Simulation summary

Compound	Symmetry	Case	Method	Remark	Surface energy γ [J/m²]
CuPt-ordered InGaAs2	R3m	(11-20) surface, 6.2 Å film	PBE	doubtful: it includes the strain energy of another functional's geometry	0.50